compound & space group & functional & shear modulus [GPa] & Young's modulus [GPa] \\
\hline
tetragonal MnSmSbO & P4/nmm & r2SCAN meta-GGA & 37 & 93 \\
monoclinic BiLaCaSrO6 & Pc & r2SCAN meta-GGA & 57 & 147 \\
RuRh2 & I4/mmm & r2SCAN+rVV10 & 192 & 477 \\
BaLaO & P4/nmm & r2SCAN meta-GGA & 13 & 33 \\